Calculated properties

r2SCAN+rVV10 gives the reaction AlCl3(g) + NH2* → NH(AlCl2)* + HCl(g) (exchange with a surface group; the two bonds swap partners) at a surface In atom on H-terminated InN(0001) apart from the reaction site (H coverage of 3/4 monolayer, adjacent In-H group, surface supercell of 1.30 nm²) (remark: other bonds change too; the surface rearranged as it relaxed) a ΔE_ZPE of the overall reaction, from separated reactants to separated products of -0.16 eV.
rev-vdW-DF2 gives the reaction SiH₃CH₃* → CH₃* + SiH₃* on Si-terminated C54-TiSi₂(111) precovered with 1.7 C₆H₆ per nm² (cell cross-section 1.82 nm^2) (remark: not checked against measurements; an adsorbed state may be short-lived) a reaction energy relative to isolated adsorbed species, without coadsorbate interactions of 0.08 eV.
r2SCAN predicts that a Hᵢ-Be_Ga pair in cubic gallium antimonide (charge 0, C3v symmetry, local vibrational mode: the 3rd highest of 4) (remark: less sure, as it changed much with one k-point) has a fractional contribution of the defect's beryllium atom to the kinetic energy of the mode of 0.95, a fractional contribution to the mode kinetic energy from a Sb neighbour 1.76 Å away from the H of the defect of 0.03 and a displacement angle θ relative to ⟨111⟩ (defect Be) of 0 degrees.
r2SCAN with HSE06 band edges predicts that the point defect F_P in InAlP₂ (P4̄m2) has a zero-phonon line for electron capture in charge state +2 of 1.36 eV, a reorganisation energy λ for electron capture by a centre of charge +2 of 0.47 eV, a mean phonon energy ħω for electron capture at q = +2 of 21 meV, a lower bound on the HR factor for electron capture at charge +2 of 22.2, a classical electron capture barrier ΔEb (initial charge +2) of 0.41 eV and a spectral width of the emission at T = 300 K (e⁻ capture, initial q = +2) of 0.38 eV.
PBE0-D3(BJ)//ωB97X-D3(BJ) predicts that the gas-phase ion-pair formation e⁻ + Sb(SiMe3)Cl2 → Sb(SiMe3)Cl⁺ (rearranged) + Cl⁻ + e⁻ (remark: not checked against measurements) has an Eth (thermochemical, 0 K) of 7.16 eV.
r2SCAN on HSE06 geometries gives the point defect Be_C in diamond (carbon) (charge -1, spin 1/2, about C3v symmetry, nucleus: C with 3 C at 1.50 to 1.53 Å and 1 Be at 1.63 Å, 2.72 Å from the atom with the most spin, mean of 3 alike) a Voronoi atomic spin population ρ of 0.042 electrons.
optB86b-vdW gives a bilayer of BiTeCl (Te-Bi-Cl from the bottom) in AbC CbA stacking (sites labeled bottom to top, uppercase for anions and lowercase for cations) (remark: not checked against measurements) a potential step (top vacuum minus bottom vacuum) of -2021.4 mV.
r2SCAN gives a Ge vacancy near the interface of HfO2 on Ge(001) (0.5 Å into the Ge from interface 1, the upper (001) face of Ge against HfO2, at a site bonded to 2 Ge + 2 O, Fermi level at the VBM of Ge, against Ge) (remark: one site in one model; includes a wider rearrangement of the stack; not converged with the cell's size; not checked against measurements) a defect formation energy in charge state -2 of 1.44 eV, a defect formation energy in charge state -3 of 2.01 eV and a defect formation energy in charge state -4 of 2.82 eV.
r2SCAN on HSE06 geometries predicts that a N_Ge-C_Ge pair in diamond-cubic germanium (Fd3̄m) (at the measured lattice, charge -2, spin 1/2, about C1 symmetry, nucleus: Ge with 3 Ge at 2.49 to 2.54 Å, 3.22 Å from the atom with the most spin) (remark: probably depends on the cell's size; rough, as it's sensitive to the k-mesh; the isotropic part lacks core polarization) has a ⁷³Ge Fermi contact hyperfine interaction of -135 MHz and a ⁷³Ge dipolar hyperfine constant T (A∥ = a_iso + 2T) of -5.11 MHz.
HSE06 predicts that N_O point defect close to the interface of amorphous SiO₂ on amorphous InGaZnO₄ (within non-crystalline InGaZnO₄, 1.3 Å from interface no. 1) (remark: one site in one model; one charge is only metastable; the glass itself may hold the carrier; includes a wider rearrangement of the stack; a lower state of another sort isn't counted; an unsure charge correction; its depth differs with its charge; this method missed its lab check) has a trap energy ET − EV for the +6/+5 transition, with respect to the a-InGaZnO₄ valence band of -0.57 eV.
harmonic transition-state theory on optB88-vdW//rev-vdW-DF2 gives the reaction Rh(MeCp)(chd)* → Rh(cyclo[C(CH2)CHCHCHCH])(chd)* + H* on Rh(211) precovered with 11.2 H per nm² (1.78 nm² cell, chd: 1,3-cyclohexadiene) (remark: the same calculation in rev-vdW-DF2 missed its lab check on clean surfaces' barriers; the saddle has no imaginary mode on a rigid slab; may be too fast, as any rise to the separated fragments isn't counted) a log₁₀ of the reaction probability per gas-surface collision at 300 °C, without blocking by the layer of 0.0.
r2SCAN+rVV10 gives the etch step *Ga + *NH2 + HCl(g) → *Ga-Cl + NH3(g) (HCl turning NH2 into NH3) on GaN(0001) with 75% of the surface Ga atoms terminated by NH₂ and 25% by NH₃ (1.05 nm^2 surface supercell) (remark: not checked against measurements; the polar slab has an unscreened field) a lowest reaction energy found among the sites, separated reactants to separated products of -1.33 eV and a reaction energy to the adsorbed products, referenced to the separated reactants, excluding desorption of -0.80 eV.
r2SCAN+rVV10//rev-vdW-DF2 gives the CH₃ adsorbate on the aluminum-terminated (100) face of RuAl already covered by 14.9 additional aluminum atoms per square nanometer (cell cross-section 1.07 nm^2) (remark: the same calculation in rev-vdW-DF2 missed its lab check on clean surfaces; the layer is metastable) a surface binding energy of the adsorbate, Eb (negative if bound) of -2.42 eV and an adsorption energy relative to that on the clean surface (positive = destabilized) of -0.30 eV.
optB88-vdW//rev-vdW-DF2 gives SiI₃(ads) → SiI₂(ads) + I(ads) on HfSi(210) (Si termination, b < c < a setting) (remark: not checked against measurements; an adsorbate has partly split) a reaction energy relative to isolated adsorbed species, without coadsorbate interactions of -0.35 eV.
rev-vdW-DF2 predicts that Zr in place of one Ir atom 3.5 Å below the Si-terminated IrSi(011) surface (axes b < a < c) (remark: a whole plane shifted sideways, so it may depend on the slab's size) has a vertical position of Zr above the clean surface's outermost atoms of -3.28 angstrom, a distance of Zr from the ideal lattice position of 0.32 angstrom, a nearest-neighbor Zr–Si distance of 2.65 angstrom, a nearest-neighbor Zr–Ir distance of 2.70 angstrom, a Zr Bader charge of 1.52 e and a maximum relaxation distance of any host atom of 0.50 angstrom.
G0W0@ωB97X-D3(BJ)//ωB97X-D3(BJ) predicts that gaseous CuCp (name: (cyclopentadienyl)copper) (remark: not checked against measurements) has a binding energy of occupied level 1 counted down from the HOMO, degenerate levels counted once of 7.6 eV, a binding energy of occupied level 2 counted down from the HOMO, degenerate levels counted once of 10.0 eV, a binding energy of occupied level 3 counted down from the HOMO, degenerate levels counted once of 10.5 eV, a binding energy of occupied level 4 counted down from the HOMO, degenerate levels counted once of 12.7 eV, a binding energy of occupied level 5 counted down from the HOMO, degenerate levels counted once of 13.0 eV and a binding energy of occupied level 6 counted down from the HOMO, degenerate levels counted once of 13.5 eV.